DFT results

| formula | space group | theory | remark | result |
|---|---|---|---|---|
| TiVMnFe | P4mm | PET-OMat-S (machine-learned potential) | without LO-TO splitting | top zone-centre optical mode 371 cm^-1 |
| magnesium rhenium nitride (MgReN₂) | P6₃/mmc | DFT-r2SCAN | - | electronic density of states near the Fermi level (within about 0.2 eV) 0.721 states/eV per atom |